Computed values

According to DFT (r2SCAN), the (100) surface of In5PAs4 (space group I-4m2) (4.3 Å film) has an electron affinity of 3.51 eV. At the RPBE level, Mg₂SSe(11-20) (space group #166) (9.4 Å thick) shows an electron affinity of 3.70 eV.